Calculated properties

We ran ωB97M-V/SMD//B3LYP-D4 on the aqueous cleavage of the Si-Si bond of SiH(OSiH3)2-SiH3 (a cluster model of silicon's native oxide) by HF (3 additional explicit H₂O, etchant at 1 mol L⁻¹, associative reaction path) (remark: this method missed its lab check) and found that its gas-phase electronic part of the Gibbs energy barrier at 25 °C is 96.7 kJ/mol, its continuum solvation part of the Gibbs energy barrier at 25 °C is -71.3 kJ/mol, its zero-point part of the Gibbs energy barrier at 25 °C is 6.2 kJ/mol, its thermal enthalpy part of the Gibbs energy barrier at 25 °C is -2.0 kJ/mol and its entropic (-TΔS) part of the Gibbs energy barrier at 25 °C is 59.5 kJ/mol.

We ran ωB97M-V/SMD//B3LYP-D4 on the aqueous cleavage of the Ge-Ge bond of GeH3-GeH3 (a cluster model of germanium) by HF2⁻ (3 additional explicit water molecules, 1 M etchant, direct pathway without adduct formation) (remark: this method missed its lab check; rough, as its top isn't a saddle; ωB97M-V's barriers for Ge and SiGe are far above those from measured etch rates) and found that its gas-phase electronic part of the Gibbs energy barrier at 25 °C is 55.8 kJ/mol, its continuum solvation part of the Gibbs energy barrier at 25 °C is 44.8 kJ/mol, its zero-point part of the Gibbs energy barrier at 25 °C is 1.0 kJ/mol, its thermal enthalpy part of the Gibbs energy barrier at 25 °C is 3.9 kJ/mol and its entropic (-TΔS) part of the Gibbs energy barrier at 25 °C is 39.6 kJ/mol.

When HF2⁻ attack on a Ge(SiH3)F2-SiH3 cluster representing SiGe with Ge–Si bond rupture in aqueous medium (3 additional explicit H₂O, etchant at 1 mol L⁻¹, associative reaction path) is calculated with ωB97M-V/SMD//B3LYP-D4 (remark: this method missed its lab check; B3LYP-D4 and ωB97M-V disagree, so the saddle may be misplaced; ωB97M-V's barriers for Ge and SiGe are far above those from measured etch rates), the gas-phase electronic part of the Gibbs energy barrier at 25 °C is 38.1 kJ/mol, the continuum solvation part of the Gibbs energy barrier at 25 °C is 35.3 kJ/mol, the zero-point part of the Gibbs energy barrier at 25 °C is 9.7 kJ/mol, the thermal enthalpy part of the Gibbs energy barrier at 25 °C is -1.7 kJ/mol and the entropic (-TΔS) part of the Gibbs energy barrier at 25 °C is 60.0 kJ/mol.

When HF/H3PO4-induced Si–O scission in Si(OSiH3)3-OH (a cluster mimicking SiO2) in aqueous medium (with 3 extra water molecules treated explicitly, 1 mol L⁻¹ preassembled etchant, via an associative pathway) is calculated with ωB97M-V/SMD//B3LYP-D4 (remark: this method missed its lab check), the gas-phase electronic part of the Gibbs energy barrier at 25 °C is -41.9 kJ/mol, the continuum solvation part of the Gibbs energy barrier at 25 °C is 25.1 kJ/mol, the zero-point part of the Gibbs energy barrier at 25 °C is 9.5 kJ/mol, the thermal enthalpy part of the Gibbs energy barrier at 25 °C is -3.0 kJ/mol and the entropic (-TΔS) part of the Gibbs energy barrier at 25 °C is 64.8 kJ/mol.

We ran ωB97M-V/SMD//B3LYP-D4 on the aqueous cleavage of the Ti-N bond of Ti(NH2)3-NHTi(NH2)3 (a cluster model of a nitrogen-rich nitride of Ti) by H3PO4 (3 additional explicit water molecules, 1 M etchant, pathway in which the metal first binds the incoming group) (remark: this method missed its lab check; rough, as its top isn't a saddle; the metal has fewer neighbors than in many solids, so may react far more easily than its film; the metal may hold too few waters; ωB97M-V's barriers on metals are below measured ones; forms with a further bridge, which can be much lower, were left out) and found that its gas-phase electronic part of the Gibbs energy barrier at 25 °C is 134.5 kJ/mol, its continuum solvation part of the Gibbs energy barrier at 25 °C is -74.5 kJ/mol, its zero-point part of the Gibbs energy barrier at 25 °C is -6.1 kJ/mol, its thermal enthalpy part of the Gibbs energy barrier at 25 °C is 0.1 kJ/mol and its entropic (-TΔS) part of the Gibbs energy barrier at 25 °C is -0.8 kJ/mol.

We ran ωB97M-V/SMD//B3LYP-D4 on neutral Si–O bond hydrolysis in Si(OSiH3)2(OH)–OSiH3 (SiO2 cluster model) in water (pure water, 3 explicit water molecules added, via the associative pathway) (remark: this method missed its lab check) and found that its gas-phase electronic part of the Gibbs energy barrier at 25 °C is 12.5 kJ/mol, its continuum solvation part of the Gibbs energy barrier at 25 °C is -2.2 kJ/mol, its zero-point part of the Gibbs energy barrier at 25 °C is 15.3 kJ/mol, its thermal enthalpy part of the Gibbs energy barrier at 25 °C is -7.0 kJ/mol and its entropic (-TΔS) part of the Gibbs energy barrier at 25 °C is 63.5 kJ/mol.

We ran ωB97M-V/SMD//B3LYP-D4 on the breaking of the Ga-P bond in a cluster model of GaP, Ga(OH)2(H2O)-PH2, on reaction with HF in the aqueous phase (1 further explicit water, etchant at 1 mol/L, a path on which the metal first binds the new group) (remark: this method missed its lab check; the metal has fewer neighbors than in many solids, so may react far more easily than its film; the metal may hold too few waters; ωB97M-V's barriers on metals are below measured ones) and found that its gas-phase electronic part of the Gibbs energy barrier at 25 °C is 108.2 kJ/mol, its continuum solvation part of the Gibbs energy barrier at 25 °C is -27.2 kJ/mol, its zero-point part of the Gibbs energy barrier at 25 °C is -13.6 kJ/mol, its thermal enthalpy part of the Gibbs energy barrier at 25 °C is -1.9 kJ/mol and its entropic (-TΔS) part of the Gibbs energy barrier at 25 °C is 4.4 kJ/mol.

We ran ωB97M-V/SMD//B3LYP-D4 on the aqueous oxidation of the Si-H bond of Si(NH2)3-H (a cluster model of hydrogen-rich nitride or polysilazane) by H2O2 (3 additional explicit water molecules, 1 M etchant, stepwise oxidation) (remark: this method missed its lab check; probably overstates the barrier, as another protonated group would leave first) and found that its gas-phase electronic part of the Gibbs energy barrier at 25 °C is 79.4 kJ/mol, its continuum solvation part of the Gibbs energy barrier at 25 °C is -18.7 kJ/mol, its zero-point part of the Gibbs energy barrier at 25 °C is 0.5 kJ/mol, its thermal enthalpy part of the Gibbs energy barrier at 25 °C is -4.0 kJ/mol and its entropic (-TΔS) part of the Gibbs energy barrier at 25 °C is 8.6 kJ/mol.

We ran ωB97M-V/SMD//B3LYP-D4 on the aqueous cleavage of the Si-H bond of Si-H at a corner of a ten-atom cage cut from silicon and capped with H, as on a (111) face (a cluster model of silicon) by F⁻ (3 additional explicit H₂O, etchant at 1 mol L⁻¹, associative reaction path) (remark: this method missed its lab check) and found that its gas-phase electronic part of the Gibbs energy barrier at 25 °C is 7.8 kJ/mol, its continuum solvation part of the Gibbs energy barrier at 25 °C is 78.2 kJ/mol, its zero-point part of the Gibbs energy barrier at 25 °C is -7.9 kJ/mol, its thermal enthalpy part of the Gibbs energy barrier at 25 °C is -1.7 kJ/mol and its entropic (-TΔS) part of the Gibbs energy barrier at 25 °C is 61.1 kJ/mol.

When the aqueous cleavage of the Si-O bond of Si(OH)2-O in the ring Si(OH)2O(Si(OH)2O) (a cluster model of strained SiO2) by water (helped by H3PO4) (3 additional explicit H₂O, etchant at 1 mol L⁻¹, associative reaction path) is calculated with ωB97M-V/SMD//B3LYP-D4 (remark: this method missed its lab check), the gas-phase electronic part of the Gibbs energy barrier at 25 °C is -125.4 kJ/mol, the continuum solvation part of the Gibbs energy barrier at 25 °C is 82.5 kJ/mol, the zero-point part of the Gibbs energy barrier at 25 °C is 13.3 kJ/mol, the thermal enthalpy part of the Gibbs energy barrier at 25 °C is -5.6 kJ/mol and the entropic (-TΔS) part of the Gibbs energy barrier at 25 °C is 68.0 kJ/mol.

We ran ωB97M-V/SMD//B3LYP-D4 on H2SO4-facilitated water attack on cluster-modeled SiO2 (Si(OSiH3)F2-OSiH3) with Si-O bond rupture in an aqueous medium (with 3 extra water molecules treated explicitly, 1 mol L⁻¹ preassembled etchant, via an associative pathway) (remark: this method missed its lab check) and found that its gas-phase electronic part of the Gibbs energy barrier at 25 °C is -54.2 kJ/mol, its continuum solvation part of the Gibbs energy barrier at 25 °C is 41.5 kJ/mol, its zero-point part of the Gibbs energy barrier at 25 °C is 10.1 kJ/mol, its thermal enthalpy part of the Gibbs energy barrier at 25 °C is -2.8 kJ/mol and its entropic (-TΔS) part of the Gibbs energy barrier at 25 °C is 64.2 kJ/mol.

We ran ωB97M-V/SMD//B3LYP-D4 on the aqueous cleavage of the Si-O bond of Si(OH)2F-OSi(OH)3 (a cluster model of SiO2) by HO2⁻ (keeping its O-O bond) (3 further explicit waters, etchant at 1 mol/L, associative path) (remark: this method missed its lab check) and found that its gas-phase electronic part of the Gibbs energy barrier at 25 °C is 66.8 kJ/mol, its continuum solvation part of the Gibbs energy barrier at 25 °C is -6.5 kJ/mol, its zero-point part of the Gibbs energy barrier at 25 °C is -4.8 kJ/mol, its thermal enthalpy part of the Gibbs energy barrier at 25 °C is -0.9 kJ/mol and its entropic (-TΔS) part of the Gibbs energy barrier at 25 °C is 0.4 kJ/mol.